Calculated properties

Within transition-state theory on ωB97M-V//r²SCAN+rVV10, the reaction Mo(CO)6 → Mo(CO)5* + CO at a full inhibitor layer of trichloro(propyl)silane (bound by Si(nPr)Cl3 + H* → SiC3H7Cl2* + HCl; 2.6 per nm²) on amorphous Si3N4 surface with 4.3 NH2 nm⁻² and 4.3 NH nm⁻² (1.16 nm² supercell, gas pressure 10 Pa) (remark: not checked against measurements; its edge-sharing tetrahedra may be unusually reactive; one patch of a glass that a learned potential made; the slab has a lower form; with estimated vibrations) is found to have a Arrhenius activation energy of the reaction from the adsorbed state (250 °C) of 2.34 eV, a log10 of the rate constant of the reaction from the adsorbed state in s⁻¹ (250 °C) of -10.3, a log10 of the reverse rate constant in s⁻¹ (250 °C) of 4.0 and a log10 of the reaction probability per collision (250 °C) of -21.2.
The reaction O-H* + RuO4 → O-RuO3(OH)* on alpha-cristobalite SiO2(101) with 4.9 surface hydroxyls per nm² present as single silanols (1.63 nm² supercell, gas pressure 10 Pa) was studied in transition-state theory on ωB97M-V//r²SCAN+rVV10 (remark: r2SCAN+rVV10 missed its lab check on sticking probabilities), where its Arrhenius activation energy of the reaction from the adsorbed state (250 °C) equals 1.42 eV, its log10 of the rate constant of the reaction from the adsorbed state in s⁻¹ (250 °C) equals -1.8 and its log10 of the forward rate per site in s⁻¹, ignoring the reverse reaction (250 °C) equals -9.8.
Within transition-state theory on rev-vdW-DF2//r²SCAN+rVV10, the reaction SiMe3(NMe2) → C5H14NSi* + H* (by C-H scission; SiMe3(NMe2) = (dimethylamino)trimethylsilane) on pristine Ru(10-10) (0.92 nm² supercell, gas pressure 10 Pa) (remark: this method missed its lab check on sticking probabilities; its electronic state is in doubt; r2SCAN+rVV10's magnetism here may be an artefact) is found to have a Arrhenius activation energy of the reaction from the adsorbed state (250 °C) of 0.26 eV, a log10 of the rate constant of the reaction from the adsorbed state in s⁻¹ (250 °C) of 10.2, a log10 of the reverse rate constant in s⁻¹ (250 °C) of 4.6 and a log10 of the reaction probability per collision (250 °C) of 0.0.